Calculated properties

One impact of a neutral 35 eV Ar atom on Si(100)-(2×1), with one Cl on each dimer atom (incident along the normal, aimed at a point 0.1 Å from the highest Si atom, on a line that passes 0.75 Å from Cl 1.9 Å above the top and 0.10 Å from Si at the top, slab at 0 K, depths below the host's highest atom, negative above it) was studied in r²SCAN molecular dynamics (remark: one trajectory, not a mean), where its change in potential energy ΔU at t = 311 fs equals 17.09 eV and its change in potential energy ΔU at t = 521 fs equals 12.91 eV.
Within r²SCAN molecular dynamics, one impact of a neutral 50 eV Ar atom on pristine monoclinic HfO2(-111) (normally incident, aimed 0.83 Å from O at depth 1.0 Å and 1.46 Å from Hf at depth 1.5 Å, substrate temperature 0 K, depths relative to the highest substrate atom, negative above it) (remark: one trajectory, not a mean) is found to have a change in potential energy ΔU at t = 26.5 fs of 22.60 eV, a change in potential energy ΔU at t = 31.8 fs of 19.25 eV, a change in potential energy ΔU at t = 93.7 fs of 29.05 eV, a change in potential energy ΔU at t = 214.4 fs of 25.88 eV, a change in potential energy ΔU at t = 279.7 fs of 22.33 eV and a change in potential energy ΔU at t = 339.9 fs of 18.75 eV.